With r2SCAN ΔSCF on r2SCAN+rVV10 geometries, we obtain for a surface Ta atom (bonded to 5 N and H, and to C of the adsorbate; 0.7 Å below the adsorbate-free surface's top heavy atom) beside intact adsorbed Pt(MeCp)Me3 on structurally distorted (100)-oriented cubic TaN with a bare surface (adsorbate coverage of 0.65 per nm²) (remark: its lab check passed, but had no case like this; the thin slab distorts; the surface is metastable, as it has a lower form; partly dissociated, with a bond stretched by over 18%; the slab is probably too thin, so it may be 0.4 eV off) a core-level Ta 4f7/2 binding-energy shift (relative to the substrate's own line) of 0.01 eV, an initial-state part of the Ta 4f7/2 shift (relative to the substrate's own line) of -0.04 eV and a final-state (screening) part of the Ta 4f7/2 shift (relative to the substrate's own line) of 0.05 eV.